Simulation summary

BaC2 (space group C2/c), (010) surface, 4.7 Å film by hybrid DFT (HSE06) -> mean distance to the nearest neighbour 1.755 Å, distance between the film's outermost nuclei 2.742 Å, shortest distance between two atoms 1.252 Å